DFT-PBEsol gives the (11-20) surface of Sn2GeSeTe2 (space group P3m1) (8.5 Å film) an electron affinity (EA) of 4.08 eV.

DFT-PBEsol gives an alpha-NaS(10-10) slab (space group P-62m) (11.0 Å thick film) an electron affinity (EA) of 3.55 eV.

RPBE predicts that a nanosheet of WSSe (space group R3m) (4 ML) (remark: doubtful) has an electron affinity (EA) of 3.16 eV.

MS2 predicts that a nanosheet of ZrPtS2Se2 (space group Pm) (1L nanosheet) (remark: doubtful) has an electron affinity (EA) of 4.76 eV.